DFT results

We ran ωB97M-V without VV10//ωB97X-D3(BJ) on gaseous SbClBr2 (name: dibromochloroantimony) and found that its μ_tot is 2.26 D. We ran ωB97M-V without VV10//ωB97X-D3(BJ) on gaseous Nb(OMe)2 (name: dimethoxoniobium) and found that its μ_tot is 0.02 D.